Simulation summary

Hf6RuIn2 [P-62m], neutral Ru-on-Hf antisite (14-fold site), 27-atom cell, from the pure elements by DFT-r2SCAN => E_f 0.52 eV
intermetallic Ca6Zn5Sn [Immm, No. 71], neutral interstitial C, 24-atom cell, μi = μi(pure element) by DFT-PBEsol => E_f 1.14 eV